antiperovskite InLa3N (Pm-3m) by DFT-r2SCAN -> density 6.67 g/cm³, cohesive energy 4.83 eV/atom, states at Fermi level 0.439 per eV per atom; vs lab value: density = 6.821 g/cm³ (cubic, calculated from X-ray lattice parameter)